{"compound": "α-quartz SiO2", "space_group": "P3221", "system": "interstitial fluorine atom complexed with a fluorine dopant on an oxygen site, charge -1, spin 1/2, about C1 symmetry, nucleus: O with 2 Si at 1.60 to 1.69 Å, 3.41 Å from the atom with the most spin", "method": "r²SCAN on HSE06 geometries", "remark": "this charge is never the stable one; in a test radical the isotropic part was over 25% off the all-electron value", "isotropic ¹⁷O hyperfine constant A_iso [MHz]": -16.6, "¹⁷O anisotropic HFCC A_aniso (A∥ = A_iso + 2A_aniso) [MHz]": -2.66}
{"compound": "baddeleyite-type HfO2", "system": "gold dopant on a hafnium site, charge +2, spin 1/2, about C1 symmetry, nucleus: O with 1 Au at 2.07 Å and 3 Hf at 2.23 to 2.54 Å, 2.55 Å from the atom with the most spin", "method": "HSE06", "isotropic ¹⁷O hyperfine constant A_iso [MHz]": -11.7, "¹⁷O anisotropic HFCC A_aniso (A∥ = A_iso + 2A_aniso) [MHz]": -9.48, "quadrupolar coupling constant χ of oxygen-17 [MHz]": -8.15, "nuclear quadrupole coupling asymmetry η": 0.21, "net spin within the atom's Voronoi cell [electrons]": 0.055, "atomic s spin population ρs (PAW sphere) [electrons]": 0.002}